Formula & System & Functional & Remark & ΔE‡ from the separately adsorbed reactants [eV] \\
\hline
reaction Mo(N(CH3)2)4* + H* → Mo(N(CH3)2)3* + HN(CH3)2* on Mo/Si-terminated tetragonal MoSi2(110) & - & RPBE//rev-vdW-DF2 & the saddle is only one stage's, and another may be higher; DFT didn't follow the whole path & 1.21 \\
reaction Ni(Me-amd)* + H* → Ni* + HMe-amd* on Al-terminated NiAl(100) & HMe-amd: N,N'-dimethylacetamidine, Me-amd: N,N'-dimethylacetamidinate & rev-vdW-DF2 & this method missed its lab check & 1.41 \\
the reaction Ir(Me-amd)(CO)2* + O* → Ir(Me-amd)(CO)* + CO2* on Ir(111) precovered with 7.4 O per nm² & 1.61 nm² cell, Me-amd: N,N'-dimethylacetamidinate & optB88-vdW//rev-vdW-DF2 & the same calculation in rev-vdW-DF2 missed its lab check on clean surfaces' barriers; the barrier may be too high, as the path starts above the reactants' lowest state; the barrier may be too low, as DFT didn't follow the whole path; DFT didn't follow the whole path & 1.62 \\
reaction Cu(P(CH3)3)(Cp)* + H* → Cu(P(CH3)3)* + CpH* on Al/Cu-terminated η2-CuAl(001) (axes b < c < a) & - & RPBE//rev-vdW-DF2 & the saddle is only one stage's, and another may be higher; DFT didn't follow the whole path & 0.60 \\
CH$_{3}$OH* + F* → CH$_{3}$O* + HF* on Ru(0001) (11.8 F/nm² precoverage) & 1.02 nm² cell & RPBE//rev-vdW-DF2 & only an estimate, as no saddle converged & 1.28 \\
the reaction Mo(CH2CHCH2)Cp(CO)2* + O* → Mo(cyclo[CCHCHCHCH])(CH2CHCH2)(CO)2* + OH* on Mo(110) precovered with 9.1 O per nm² & 1.75 nm² cell & RPBE//rev-vdW-DF2 & - & 2.34 \\
reaction Rh(hfac)(CO)2* + O* → Rh(CF3C(O)CC(CF3)O)(CO)2* + OH* on Rh(111) precovered with 7.6 O per nm² & 1.57 nm² cell, hfac: hexafluoroacetylacetonate & RPBE//rev-vdW-DF2 & the layer rearranges into a higher form than its reference, and a lower one may exist; the layer has a lower arrangement that the search missed; the barrier may be too high, as the path starts above the reactants' lowest state; the search may have missed a lower arrangement of the layer & 3.61 \\
reaction ZrBr4* + Al* → ZrBr3* + AlBr* on Al-terminated D023-ZrAl3(110) & - & r2SCAN+rVV10//rev-vdW-DF2 & the same calculation in rev-vdW-DF2 missed its lab check; the saddle is only one stage's, and another may be higher; the barrier may be too low, as DFT didn't follow the whole path; DFT didn't follow the whole path & 1.03 \\
reaction Pt(CH3)3(Cp)* + H* → Pt(CH3)2(Cp)* + CH4* on Pt(111) & - & rev-vdW-DF2 & this method missed its lab check & 1.29 \\
the reaction Hf(N(CH3)2)4(NH2)* + H* → Hf(N(CH3)2)3(NH2)* + HN(CH3)2* on Hf/N-terminated HfN(100) & - & r2SCAN+rVV10//rev-vdW-DF2 & the same calculation in rev-vdW-DF2 missed its lab check; a much lower path may exist & 2.26 \\
the reaction H2O* + O* → 2 OH* on Si/Ti-terminated C54-TiSi2(131) (axes a < b < c) & - & rev-vdW-DF2 & this method missed its lab check & 0.48 \\
Si$_{2}$H$_{6}$* + Cl* → SiH$_{3}$SiH$_{2}$* + HCl* on Si-terminated Mo$_{3}$Si(110) with a Cl precoverage of 8.9 per nm² & 1.35 nm² cell & RPBE//rev-vdW-DF2 & an adsorbed state may be short-lived; the layer rearranges into a higher form than its reference, and a lower one may exist; the barrier may be too high, as the path starts above the reactants' lowest state; the surface itself rearranges & 2.63 \\
reaction Al(CH₃)₂* + RuCl₄* → Al(CH₃)₂Cl* + RuCl₃* on the Al/Ru-terminated RuAl(110) surface & - & optB88-vdW//rev-vdW-DF2 & the same calculation in rev-vdW-DF2 missed its lab check & 0.56 \\